Simulation summary

SnCuPd(001) [No. 139], 20.3 Å film / hybrid DFT (HSE06) / workfunction 4.50 eV
WTi₂(010) [No. 11], 6.7 Å film / DFT (r2SCAN) / workfunction 4.56 eV
La3RuTe [C2/m], (010) surface, 6.5 Å film / DFT (r2SCAN) / workfunction 2.71 eV
CuNb₂Si₂(100) [No. 71], 12.8 Å film / DFT (PBEsol) / workfunction 4.35 eV